Calculated properties

crystal & space group & system & functional & remark & result \\
\hline
a-InGaZnO$_4$ & - & H atom (of a hydroxyl; nearest O at 0.971 and 2.33 Å; its O has Ga at 2.01 Å (which has 5 O), Zn at 2.01 Å (4 O), Zn at 2.10 Å (5 O)) at interstitial H (charge +1; as a hydroxyl; nearest metals Ga at 2.4 Å, Zn at 2.4 Å, Zn at 2.5 Å, Zn at 2.8 Å and Ga at 2.9 Å) & r²SCAN & such values missed their lab check, which had only other elements; a learned potential made the glass & ²H C_Q 0.281 MHz; EFG asymmetry parameter η 0.06 \\
α-cristobalite SiO2(101) with 4.9 single silanols per nm² & - & band of the symmetric C-H stretch of CH3 bonded to Si (2 modes per cell) at the reacting site after the step O-H* + SiMe2(NMe2)2 → O-SiMe2(NMe2)* + HNMe2, 1.6 nm² cell & PBEsol & not checked against measurements; the product may have lower forms & out-of-plane IR intensity per cell 3.2 km/mol \\
Cu$_2$O(100) slab with 5.6 bridge-bonded OH per nm² (native Cu oxide model) & - & reaction O-H* + Ru(EtCp)(NC4H4) → O-Ru(NC4H4)* + EtCpH (Ru(EtCp)(NC4H4) = (ethylcyclopentadienyl)(pyrrolyl)ruthenium), A = 1.43 nm² per cell & r2SCAN+rVV10 & - & partial charge of the reacting H atom at the transition state from Bader analysis 0.36 e; partial charge of the reacting Ru atom at the transition state from Bader analysis 0.84 e \\
decomposition of surface-bound SiH$_3$N(CH$_3$)$_2$ to surface-bound SiH$_2$N(CH$_3$)$_2$ and hydrogen adatom on W(110) & - & - & rev-vdW-DF2 & this method missed its lab check; it probably has a faster way to split & activation energy from the adsorbed reactant 0.08 eV; transition-state energy referenced to the vapour-phase reactant -3.20 eV \\
amorphous HfO$_2$ surface with an OH density of 6.7 nm⁻² & - & tetrakis(ethylmethylamido)hafnium adsorbed on a full inhibitor layer of aniline (bound by aniline + OH* → C6H6N* + H2O; 4.2 per nm²), less one molecule per cell,, 1.19 nm² slab cell, gas phase at 10 Pa & transition-state theory on rev-vdW-DF2//r2SCAN+rVV10 & not checked against measurements; crowded by its periodic images; one patch of a glass that a learned potential made; with estimated vibrations & log10 θ$_{eq}$ of the intact molecule at 250 °C, neglecting reactions -9.8 \\
amorphous In-Ga-Zn-O (In:Ga:Zn = 10:1:1) & - & Ga atom (bonded to 4 O at 1.83 to 1.89 Å), quenched, defect-free, sample ID 3 & r²SCAN & such values missed their lab check; a learned potential made the glass; the sign means little, as η is near 1 & ⁷¹Ga quadrupole coupling C_Q (eQV_zz/h) 8.4 MHz; EFG asymmetry parameter η 0.99 \\
bare monoclinic ZrO2(-111) & - & C atom (in C5HF6O2; bonded to H and 2 C) of reacted hexafluoroacetylacetone (enol) (split into C5HF6O2 (on Zr) and H (on O)), coverage 0.75 per nm² & r2SCAN on r2SCAN+rVV10 geometries & other products may be lower & ground-state QTAIM charge of C -0.01 e; Bader charge of C with the core hole (hole charge included) -1.24 e; Bader electron gain ΔN of the adsorbate in response to core ionization (overestimates the transferred charge) 0.16 \\
solid Ru(C5H4SiMe3)2 (C5H4SiMe3 has SMILES C[Si](C)(C)c1cc[cH-]c1) & - & hypothetical molecular crystal built by substitution into the Fe analogue's structure, P21/c, 2 f.u. per primitive cell & r2SCAN+rVV10//rev-vdW-DF2 & the same calculation in rev-vdW-DF2 missed its lab check on differences between like compounds & E$_{sub}$ (no ZPE or thermal corrections) 128.9 kJ/mol; heat of sublimation at 298 K (approximated as static energy − 2RT) 124.0 kJ/mol \\
bare Ru(0001) & - & reaction Ru(tmm)(CO)3 → Ru(tmm)(CO)2* + CO* (Ru(tmm)(CO)3 = tricarbonyl(trimethylenemethane)ruthenium) at a full inhibitor layer of benzaldehyde (bound by benzaldehyde → C7H5O* + ½ H2; 2.5 per nm²), 1.57 nm² cell & optB88-vdW//r2SCAN+rVV10 & not checked against measurements; a spectator ligand has slipped on or left its metal; other bonds change too; the inhibitors move aside, over an unknown barrier & reaction energy from the separated reactants to the adsorbed products 0.46 eV \\
reaction Al(CH3CH(CH2)CH3)* → Al* + CH3CH(CH2)CH3* on Al-terminated θ-CuAl2(001) & - & - & harmonic transition-state theory on RPBE//rev-vdW-DF2 & the saddle has no imaginary mode on a rigid slab & log10 k$_{fwd}$ (s⁻¹) at 200 °C 7.1; log10 k$_{fwd}$ (s⁻¹) at 300 °C 7.9; log10 k$_{fwd}$ (s⁻¹) at 400 °C 8.6; log10 of the backward rate constant in site⁻¹ s⁻¹ at 300 °C and unit coverages 6.9 \\
Cu(111) surface with an adatom & - & reaction CuCl* + pyridine(g) → CuCl(py)* (py = pyridine) at the added Cu atom (originally bonded to 3 Cu), surface area of 1.37 nm² per cell & r2SCAN+rVV10 & not checked against measurements & ΔE$_{uptake}$ of the ligand -1.53 eV \\
gas-phase reaction Fe(mmp)3 → Fe(mmp)2 + mmp & - & mmp: 1-methoxy-2-methyl-2-propoxo & PBE0-D3(BJ) & - & d$_{min}$(Fe-O) to the leaving ligand in the reactant 1.832 angstrom; longest Fe-O contact to the leaving ligand before dissociation, in the reactant 2.756 angstrom; total Wiberg-Mayer bond order to the leaving ligand 0.65; relaxed force constant of the cleaved bond, before cleavage 207 N/m; q$_{Bader}$(LG), reactant (LG = leaving group) -0.64 e; electronic dissociation energy to frozen fragments 354 kJ/mol \\
model 3 of a 4H-SiC slab with SiO$_2$-covered polar surfaces & - & C atom (bonded to 3 Si at 1.78 to 1.79 Å; 3.1 Å from the defect's centre; 0.8 Å into the 4H-SiC from the interface at the C face (000-1) of 4H-SiC) at a C dangling bond (backed by three Si) with added F (charge -2; 0.1 Å into the 4H-SiC from the interface at the C face (000-1) of 4H-SiC) in a stack & PBEsol ΔSCF on HSE06 geometries & atoms' shifts narrowly missed their lab check; one small model of the interface & C 1s core-level shift (CLS) referenced to the same atom in the defect-free cell -3.97 eV; initial-state component of the C 1s CLS vs. the same atom in the defect-free cell -3.71 eV; final-state contribution to the C 1s core-level shift relative to the same atom without the defect -0.26 eV \\
perovskite CaTiO$_3$ with 1 Y and 1 Nb both substituting for Ti per 8 formula units & - & lowest-energy configuration found, zero stress, space group P1 & r2SCAN+rVV10 & not checked against measurements & average Ca bond length 2.447 angstrom; minimum Ca bond distance d$_{min}$ 2.273 angstrom; CN_eff(Ca) 7.1; maximum deviation of calcium from its ideal crystallographic position 0.36 angstrom; average Ti bond length 1.949 angstrom; minimum Ti bond distance d$_{min}$ 1.830 angstrom \\
Si at the Σ5 (210)/[001] symmetric tilt GB in body-centred cubic Mo & - & solute replacing Mo at 2.4 Å from the GB plane, coverage of 1 atom per 0.89 nm² & r²SCAN & this method missed its lab check & E$_{seg}$ relative to a substitutional site in bulk Mo (negative if bound) -0.48 eV \\
clean Si(111)-2×2 with adatoms & - & band of the Si-C stretch of CH3 bonded to Si (mixed with the wag of SiH2 bonded to C and Si; one mode per cell) at the reacting site after the step SiH3CH3(g) → SiH2CH3* + H* (at an adatom and the nearest rest atom (bare Si and bare Si)), in-plane cell area of 1.5 nm² & r2SCAN+rVV10 & the product may have lower forms & harmonic normal-mode frequency 707 1/cm; harmonic frequency with H replaced by D 630 1/cm \\
a-InZnO (In:Zn = 1:1) & - & O atom (neighbours In at 2.09 Å (which has 6 O), In at 2.14 Å (6 O), In at 2.23 Å (5 O); 2.82 Å from the defect) at interstitial H (charge -1; as H on metal; nearest metals Zn at 1.7 Å, In at 1.9 Å, Zn at 2.5 Å, Zn at 3.2 Å and In at 3.3 Å) & HSE06 on r2SCAN geometries & such values missed their lab check; a learned potential made the glass; usually not the lowest form at this charge & C_Q(¹⁷O) 4.48 MHz; EFG asymmetry parameter η 0.24 \\
amorphous In2O3 & - & O atom (bonded to 4 In; 3.24 Å from the defect) at an O vacancy holding one H (charge +1; as H on metal; the missing O was bonded to 3 In; nearest metals In at 1.9 Å, In at 2.0 Å, In at 2.9 Å, In at 3.6 Å and In at 3.7 Å) & LAK on r2SCAN geometries & such values missed their lab check; a learned potential made the glass; the sign means little, as η is near 1 & C_Q(¹⁷O) 1.26 MHz \\
amorphous Si$_3$N$_4$ with 4.3 NH$_2$ and 4.3 NH per nm², with adsorbed HfCl$_4$ & - & non-dissociative adsorption, θ = 0.86 nm⁻² & r2SCAN+rVV10 & not checked against measurements; one small patch, and a learned potential made the glass; the surface is metastable, as it has a lower form & adsorption energy E$_{ads}$ (negative = exothermic) -2.07 eV \\
Ca1 Ge2 Zn2 & I4/mmm, tetragonal & cell and coordinates from the r²SCAN meta-GGA & r2SCAN with spin–orbit coupling + Boltzmann transport with a constant mean free path & the same calculation in r2SCAN missed its lab check; a component's sign depends on the scattering that is assumed & low-field ordinary Hall constant at 295 K for a field applied along the a direction (positive if hole-like) 2.16 ×10⁻¹⁰ m³/C; ordinary part of the weak-field Hall coefficient at 295 K for H//c (R$_H$ < 0 if electron-like) -1.01 ×10⁻¹⁰ m³/C; direction-averaged ordinary low-field Hall coefficient R$_H$ at 295 K (negative for electrons) 1.10 ×10⁻¹⁰ m³/C \\
pristine Co(0001) & - & surface Co atom (bonded to 9 Co, and to 2 C of the adsorbate; 0.1 Å above the adsorbate-free surface's top heavy atom; one of 2 alike) beside reacted PhSH (split into C6H5S (on Co) and H (on Co)), surface coverage 1.19 nm⁻² & r2SCAN ΔSCF on r2SCAN+rVV10 geometries & its lab check passed, but had no case like this; its calibration, in a metal, may not carry over; other products may be lower; about the mean of a spin-split line & BE(Co 2p3/2) relative to the Fermi edge with single-line experimental calibration 778.37 eV \\
Ga1 Mg1 & I4$_1$/a, tetragonal & cell and coordinates from the r²SCAN meta-GGA & r2SCAN with spin–orbit coupling + Boltzmann transport with a constant mean free path & the same calculation in r2SCAN missed its lab check & low-field ordinary Hall constant at 295 K for a field applied along the a direction (positive if hole-like) 1.28 ×10⁻¹⁰ m³/C; ordinary part of the weak-field Hall coefficient at 295 K for H//c (R$_H$ < 0 if electron-like) 2.80 ×10⁻¹⁰ m³/C; direction-averaged ordinary low-field Hall coefficient R$_H$ at 295 K (negative for electrons) 1.78 ×10⁻¹⁰ m³/C \\
borosilicate glass with four B to 15 Si (modelled as Si30B8O72) & - & reaction B-O + HF → B-F + H-O of one molecule with one B-O bond, lowest found in a search over such bonds & PBE0-D3(BJ) on r2SCAN+rVV10 geometries & the same calculation in r2SCAN+rVV10 missed its lab check on reaction energies; the glass is a bond-switching model & energy change on reaction, starting from the free gas and the gas-free glass (negative when favoured) -0.92 eV \\
thermal ALD of iridium films on Ir(111) from IrF$_6$, with B$_2$H$_6$ as the second reactant & - & doses: 10 Pa for 2 s then 100 Pa for 10 s, with 5 s purges & a mean-field microkinetic model on RPBE//rev-vdW-DF2 (worse than guessing on published processes) & this model missed its lab check; saturation is unsure, as dense layers rebuild the surface; etching; that may be false, as this functional puts deposition too far uphill; etching may be this functional's error & net growth per cycle of iridium at a deposition temperature of 400 °C -3.2 atoms/nm² \\
monolayer MoS2, with one top S in 16 missing & - & etch step HF(g) → F (on 1 Mo) + H (on 2 Mo) (HF splitting its H-F bond, starting over Mo and S), simulation cell of 1.40 nm² & r2SCAN+rVV10 & charges from the smooth valence density & net atomic charge of the reacting Mo in the TS from Bader analysis 1.31 e; net atomic charge of the reacting S in the TS from Bader analysis -0.65 e; net atomic charge of the reacting F in the TS from Bader analysis -0.69 e; net atomic charge of the reacting H in the TS from Bader analysis 0.20 e \\
Hf(NMe2)4 adsorbed on bare β-Ga2O3(010) & - & non-dissociative adsorption, θ = 0.73 nm⁻² & RPBE-D3//r2SCAN+rVV10 & not checked against measurements; partly dissociated, with a bond stretched by over 18%; the surface is metastable, as it has a lower form; a bond of the surface opens & adsorption energy E$_{ads}$ (negative = exothermic) -4.38 eV \\
ordered Ge$_{0.25}$Si$_{0.75}$ & P$\bar{4}$m2, tetragonal & interstitial Na atom, ordered alloy & DD-RSH-CAM & a lower state may be missing; this method missed its lab check & maximum stable charge state, q$_{max}$ 1 e; lowest thermodynamically stable charge state 0.00 e \\
CH$_3$C* → CH$_2$C* + H* on Si/Ti-terminated Ti$_5$Si$_3$(0001) & - & - & RPBE//rev-vdW-DF2 & not checked against measurements; the program warned about an electronic state; its magnetic state may differ from rev-vdW-DF2's & energy change of the surface reaction, each species adsorbed on its own -0.50 eV \\
a free-standing (101) film of 8 cation layers cut from polar orthorhombic (Pca21) Hf0.5Zr0.5O2 & - & polar axis c, Hf and Zr in alternate planes, with 1 H2O taken up on each face and 1 × (H⁺ taken off on the positive face and H⁺ added on the negative face) per 37 Å² cell & one-shot HSE06 on r2SCAN+rVV10 orbitals and geometries & not checked against measurements; sensitive to the arrangement of H & ionisation energy change ΔIE from the bare film (bulk band-edge reference, two-face average) -0.23 eV \\
water-induced Al–O bond scission in aqueous AlF$_2$(H$_2$O)-OAl(OH)$_2$(H$_2$O) (a molecular model of Al$_2$O$_3$) & - & microsolvated by 3 additional waters, hydrolysis in pure water & LC-ωPBE-D3(BJ)/SMD//B3LYP-D4 & this method missed its lab check; the metal has fewer neighbors than in many solids, so may react far more easily than its film; the metal may hold too few waters; ωB97M-V's barriers on metals are below measured ones; forms with a further bridge, which can be much lower, were left out & overall free-energy barrier ΔG‡ (25 °C, largest climb from the reactants or any earlier minimum) 51.2 kJ/mol; per-bond log10 TST rate (rate in s⁻¹) in water alone at T = 25 °C 3.8 \\
molybdenum phosphide (MoP) & P$\bar{6}$m2, hexagonal & unsupported nanowire of diameter 0.83 nm with its axis along [2$\bar{1}$$\bar{1}$0], made, 12 atoms per unit cell, composition Mo$_6$P$_6$ & r²SCAN & - & proportion of bulk bonds up to 2.94 Å long missing from the unrelaxed as-cut structure 28 %; fraction of atoms with CN < CN_bulk in the ideal bulk-truncated structure 83 % \\
the gas-phase dissociative electron attachment e⁻ + IrOI → IrO⁻ + I & - & - & ωB97M-V//ωB97X-D3(BJ) & not checked against measurements; a ground state's spin is unsure; spin-contaminated & thermodynamic threshold energy at 0 K 0.74 eV \\